Computed values

## reaction Ru(C2H5)Cp(CO)2* → Ru(cyclo[CCHCHCHCH])(C2H5)(CO)2* + H* on Ru(10-15)
optB88-vdW//rev-vdW-DF2 results
remark: the same calculation in rev-vdW-DF2 missed its lab check
activation barrier from the adsorbed reactant: 0.44 eV
energy of the transition state relative to the gas-phase reactant: -2.90 eV

## elementary step *RhF → *Rh + *F on Rh(111)
RPBE//rev-vdW-DF2 results
activation barrier from the adsorbed reactant: 0.83 eV

## I-transfer step from adsorbed AlH₂I to the Mo(110) surface, AlH₂I* → AlH₂* + I*
r²SCAN+rVV10//rev-vdW-DF2 results
remark: the same calculation in rev-vdW-DF2 missed its lab check; a bond is so stretched that an adsorbate may be little more than its pieces
activation barrier from the adsorbed reactant: 0.03 eV

## loss of one F atom from adsorbed SiFI₂ to the surface, forming SiI₂* and F*, on Si-terminated MoSi₂(112) in the tetragonal phase
r²SCAN+rVV10//rev-vdW-DF2 results
remark: the same calculation in rev-vdW-DF2 missed its lab check; only an estimate, as no saddle converged
activation barrier from the adsorbed reactant: 0.53 eV